Formula; Symmetry; Theory; Remark; Enthalpy of formation [eV per atom]
MoW3S2Se6; Pm; rev-vdW-DF2; doubtful: it includes the strain energy of another functional's geometry; -0.68